Calculated properties

Cs2LiInCl6 (R-3m) was studied in PBEsol, where its ΔEf equals -1.73 eV/atom.
A neutral Sn-site vacancy in PbSnO₂ (P4mm) (32-atom supercell, elemental reference states) was studied in LDA (remark: doubtful: it includes the strain energy of another functional's geometry), where its ΔEf equals 3.11 eV.